formula; space group; method; result
MnO₈Sc₂Te; Cmmm, no. 65; GW (G₀W₀@r2SCAN); theoretical energy band gap 2.72 eV
OSbSc₄Sn; Cmcm, no. 63; r2SCAN meta-GGA; "real relative permittivity (n² − k²) at 633 nm 5.9; imaginary dielectric function ε2(633 nm) 11"